DFT results

DyNi4Sn (Cmmm, no. 65) / PET-OMat-S (machine-learned potential) / bulk elastic modulus 134 GPa
Al3Pb (Pm-3m, no. 221) / EAM (force field) / bulk elastic modulus 56 GPa
AgMoPt2 (P4/mmm, no. 123) / GGA-PBEsol / bulk elastic modulus 224 GPa
Co2ILa2 (P-6m2, no. 187) / MACE-MPA-0 (machine-learned potential) / bulk elastic modulus 47 GPa